{"formula": "orthorhombic Na2CuO2", "sg": "Immm", "xc": "DFT-r2SCAN", "formation energy [eV/atom]": -1.22}
{"formula": "tetragonal YCo2GeB", "sg": "I4mm", "xc": "DFT-r2SCAN", "mean Bader basin volume (Y) [Å³]": 14.0, "mean Bader basin volume (Co) [Å³]": 12.4, "mean Bader basin volume (Ge) [Å³]": 17.8, "mean Bader basin volume (B) [Å³]": 10.8}
{"formula": "Ag3GeF8", "sg": "C222", "xc": "DFT-r2SCAN", "magnetisation [T]": 0.058, "spin polarisation at Fermi level [%]": -97}
{"formula": "orthorhombic CaNiAl2", "sg": "Cmcm", "xc": "DFT-r2SCAN", "interband ε2 (0.5 eV)": 68, "interband ε2 (0.75 eV)": 38, "interband ε2 (1 eV)": 27, "interband ε2 (1.25 eV)": 17, "interband ε2 (1.5 eV)": 13, "interband ε2 (2 eV)": 12}
{"formula": "tetragonal K2NaMnCl6", "sg": "I4/m", "xc": "r²SCAN+U+rVV10", "volume [Å³/atom]": 24.8}
{"formula": "trigonal CeNiNpO6", "sg": "P-31c", "xc": "r²SCAN+U", "other spins edge below the valence band top [eV]": 0.22, "other spins edge above the conduction band bottom [eV]": 0.05}
{"formula": "monoclinic K4(H2P2O7)2·H2O", "sg": "C2/c", "xc": "DFT-HSE06", "calculated band gap [eV]": 7.12}
{"formula": "MgGaBi", "sg": "Pnma", "xc": "r²SCAN+rVV10", "resistivity times mean free path along worst axis [×10⁻¹⁶ Ω m²]": 69.2}